{"compound": "tetragonal ordered Rh₂ZnSn₀.₅Si₀.₅", "space_group": "#123", "method": "r2SCAN", "average interband contribution to Im(ε) in the 800–2500 nm range": 19}
{"compound": "TaNb3Ir4", "space_group": "Pmma", "method": "r2SCAN", "average interband contribution to Im(ε) in the 800–2500 nm range": 44}
{"compound": "monoclinic IrLa₆P₂Se₃", "space_group": "#12", "method": "r²SCAN+rVV10", "average interband contribution to Im(ε) in the 800–2500 nm range": 12}
{"compound": "triclinic Au₆GaPd₂", "space_group": "#2", "method": "r2SCAN", "average interband contribution to Im(ε) in the 800–2500 nm range": 21}